Calculated properties

At the r2SCAN level, the (111) surface of MgMoO$_3$ (space group #2) shows a surface energy of 1.31 J/m2.

According to PBEsol, LaYO$_2$ (space group #166) has a volume of 18.7 Å³/atom.